indium gallium oxide (amorphous, 1 In per 5 Ga), H atom (neighbours Ga at 1.62 Å (which has 3 O), In at 2.07 Å (5 O); nearest O at 2.76 and 2.78 Å) at an O vacancy holding one H (charge +1; as H on metal; the missing O was bonded to 1 In and 2 Ga; nearest metals Ga at 1.6 Å, In at 2.3 Å, Ga at 2.7 Å, Ga at 2.9 Å and Ga at 3.2 Å); LAK on r2SCAN geometries (remark: such values missed their lab check, which had only other elements; a learned potential made the glass; includes a lasting rearrangement of the glass); ²H quadrupole coupling constant C_Q: 0.068 MHz; asymmetry ηQ of the quadrupole coupling tensor: 0.35